cubic TaRhCoCu in F-43m, no. 216 by AM05 → ΔHf -0.25 eV/atom
rhombohedral Ta2VMoC4 in R3m, no. 160 by r²SCAN+SOC (remark: doubtful: it includes the strain energy of another functional's geometry) → ΔHf -0.47 eV/atom
cubic Sc3InO in Pm-3m, no. 221 by LDA → ΔHf -1.76 eV/atom
Ga3Al2P2Sb3 in R3m by SevenNet-0 (machine-learned potential) → ΔHf -0.27 eV/atom
ScAuZn2 in Fm-3m by r²SCAN+SOC → ΔHf -0.51 eV/atom
tetragonal NbW in P4/nmm, no. 129 by HSE (remark: doubtful: it includes the strain energy of another functional's geometry) → ΔHf -0.05 eV/atom
tetragonal SrMgAuSi2 in I-4m2, no. 119 by HSE → ΔHf -0.47 eV/atom
monoclinic Sc4SnO8 in C2/m, no. 12 by r²SCAN → ΔHf -3.31 eV/atom
monoclinic In6SbAs5 in Cm, no. 8 by optB86b-vdW (remark: doubtful: it includes the strain energy of another functional's geometry) → ΔHf -0.04 eV/atom
trigonal Sc2Se in P-3m1, no. 164 by RPA@r²SCAN → ΔHf -1.12 eV/atom
cubic Hf3TiRh4P4 in P-43m, no. 215 by rSCAN → ΔHf -1.11 eV/atom
orthorhombic Cu2CdPbS2Se2 in Fmm2, no. 42 by PET-MAD-S 1.6 (machine-learned potential) → ΔHf -0.41 eV/atom